According to diffusion Monte Carlo on cohesion (with LDA's fixed nodes, against r²SCAN), NaMgF3 (Cmcm) has a diffusion Monte Carlo correction to the cohesive energy of -0.03 eV/atom.

At the diffusion Monte Carlo on cohesion (with LDA's fixed nodes, against r²SCAN) level, tetragonal gamma-AlLiO2 shows a diffusion Monte Carlo correction to the cohesive energy of 0.01 eV/atom.

At the diffusion Monte Carlo on cohesion (with LDA's fixed nodes, against r²SCAN) level, CaTeO3 (P21) shows a diffusion Monte Carlo correction to the cohesive energy of -0.24 eV/atom.

At the diffusion Monte Carlo on cohesion (with LDA's fixed nodes, against r²SCAN) level, Ca2H3Br (P-3m1) shows a diffusion Monte Carlo correction to the cohesive energy of -0.06 eV/atom.

According to diffusion Monte Carlo on cohesion (with LDA's fixed nodes, against r²SCAN), MgO (Fm-3m, No. 225) has a diffusion Monte Carlo correction to the cohesive energy of -0.12 eV/atom.

At the diffusion Monte Carlo on cohesion (with LDA's fixed nodes, against r²SCAN) level, K2B2S7 (C2/c, No. 15) shows a diffusion Monte Carlo correction to the cohesive energy of -0.03 eV/atom.

At the diffusion Monte Carlo on cohesion (with LDA's fixed nodes, against r²SCAN) level, Ba3P2Se4O4 (P-1, No. 2) shows a diffusion Monte Carlo correction to the cohesive energy of -0.13 eV/atom.

According to diffusion Monte Carlo on cohesion (with LDA's fixed nodes, against r²SCAN), Rb2AsS3 (P2_1/c, No. 14) has a diffusion Monte Carlo correction to the cohesive energy of -0.02 eV/atom.

At the diffusion Monte Carlo on cohesion (with LDA's fixed nodes, against r²SCAN) level, AlScCO (R-3m, No. 166) shows a diffusion Monte Carlo correction to the cohesive energy of 0.00 eV/atom.

At the diffusion Monte Carlo on cohesion (with LDA's fixed nodes, against r²SCAN+rVV10) level, SbSiTe3 (R-3) shows a diffusion Monte Carlo correction to the cohesive energy of -0.16 eV/atom.

According to diffusion Monte Carlo on cohesion (with LDA's fixed nodes, against r²SCAN), Mg3P2 (P-3m1, No. 164) has a diffusion Monte Carlo correction to the cohesive energy of -0.11 eV/atom.

At the diffusion Monte Carlo on cohesion (with LDA's fixed nodes, against r²SCAN) level, hexagonal Li3P shows a diffusion Monte Carlo correction to the cohesive energy of 0.01 eV/atom.

At the diffusion Monte Carlo on cohesion (with LDA's fixed nodes, against r²SCAN+rVV10) level, Na6OTe2 (Fm-3m, No. 225) shows a diffusion Monte Carlo correction to the cohesive energy of -0.03 eV/atom.

At the diffusion Monte Carlo on cohesion (with LDA's fixed nodes, against r²SCAN+rVV10) level, Mg2BaP2 (P-3m1, No. 164) shows a diffusion Monte Carlo correction to the cohesive energy of -0.25 eV/atom.

At the diffusion Monte Carlo on cohesion (with LDA's fixed nodes, against r²SCAN+rVV10) level, K3SbS3 (P2_13, No. 198) shows a diffusion Monte Carlo correction to the cohesive energy of -0.07 eV/atom.

According to diffusion Monte Carlo on cohesion (with LDA's fixed nodes, against r²SCAN+rVV10), Al4P6S18 (C2, No. 5) has a diffusion Monte Carlo correction to the cohesive energy of -0.17 eV/atom.

At the diffusion Monte Carlo on cohesion (with LDA's fixed nodes, against r²SCAN) level, Mg2C (Fm-3m) shows a diffusion Monte Carlo correction to the cohesive energy of -0.13 eV/atom.

At the diffusion Monte Carlo on cohesion (with LDA's fixed nodes, against r²SCAN) level, BaSi6N8 (Imm2, No. 44) shows a diffusion Monte Carlo correction to the cohesive energy of 0.02 eV/atom.

According to diffusion Monte Carlo on cohesion (with LDA's fixed nodes, against r²SCAN), gehlenite (Al2Ca2SiO7) has a diffusion Monte Carlo correction to the cohesive energy of -0.06 eV/atom.

At the diffusion Monte Carlo on cohesion (with LDA's fixed nodes, against r²SCAN) level, Al2BeSiN4 (Pmn2_1, No. 31) shows a diffusion Monte Carlo correction to the cohesive energy of -0.02 eV/atom.

According to diffusion Monte Carlo on cohesion (with LDA's fixed nodes, against r²SCAN), CN (P6_3/mmc, No. 194) has a diffusion Monte Carlo correction to the cohesive energy of -0.05 eV/atom.

According to diffusion Monte Carlo on cohesion (with LDA's fixed nodes, against r²SCAN), AlSiTe (R-3m, No. 166) has a diffusion Monte Carlo correction to the cohesive energy of 0.08 eV/atom.

At the diffusion Monte Carlo on cohesion (with LDA's fixed nodes, against r²SCAN) level, Al10MgO16 (R3m, No. 160) shows a diffusion Monte Carlo correction to the cohesive energy of 0.00 eV/atom.

At the diffusion Monte Carlo on cohesion (with LDA's fixed nodes, against r²SCAN+rVV10) level, K2ZrSi3O9 (P63/m) shows a diffusion Monte Carlo correction to the cohesive energy of -0.05 eV/atom.